PET-MAD-S 1.6 (machine-learned potential) run on Cd2AsCl [P3m1, trigonal] finished: average volume per atom = 29.4 Å³/atom
r²SCAN run on CuPt-ordered Ga2PAs [R3m, rhombohedral] (remark: doubtful: it includes the strain energy of another functional's geometry) finished: formation energy per atom = -0.48 eV atom⁻¹
GGA-PBE run on hafnium zirconium oxide (Hf3Zr3O2) [P312, trigonal], superlattice with 2/2 periodicity (remark: doubtful: the k-mesh, or the interpolation on it, may be too coarse) finished: electronic DOS in a window of about ±0.4 eV centered on the Fermi energy = 0.618 states/eV per atom
MACE-MPA-0 (machine-learned potential) run on HfSnGeSiO8 [I-4], 1 + 1 superlattice finished: bulk modulus B = 197 GPa
GGA-PBE run on Co2Ni2SiGe3 [P1, triclinic], superlattice with 2/2 periodicity finished: electronic DOS in a window of about ±0.4 eV centered on the Fermi energy = 0.393 states/eV per atom
GGA-PBE run on cesium tantalum sulfide (CsTaS3) [P6_3mc, hexagonal] (remark: doubtful: it includes the strain energy of another functional's geometry) finished: formation energy per atom = -1.17 eV atom⁻¹
GGA-PBEsol run on Ag2CuAuPd2Sn2 [Pm], 2 + 2 superlattice finished: average volume per atom = 16.6 Å³/atom
PET-OMat-S (machine-learned potential) run on SnGe3Te2Se2 [Cm, monoclinic], superlattice with 4/4 periodicity finished: GH = 15.81 GPa, Hill-averaged Young's modulus = 40.05 GPa, ν_VRH = 0.266, vL (polycrystal) = 2.956 km s⁻¹, isotropic aggregate VS = 1.669 km s⁻¹, θD from elastic constants = 183.3 K